Fm-3m Xe(110) on F-43m NbFeSb(110) / r²SCAN+rVV10 with HSE06 band edges / valence-band offset (Xe minus NbFeSb) -4.54 eV / conduction-band offset (Xe minus NbFeSb) 1.18 eV
single-layer MoSSe (Se side down)/MoSi2(110) / r²SCAN+rVV10 / energy per unit area to separate the interface into unrelaxed slabs 0.792 J/m2 / out-of-plane spacing between the 2D layer and the electrode 2.81 Å / work function Φ of the contact 4.15 eV / vacuum level shift on adding the 2D layer 0.862 eV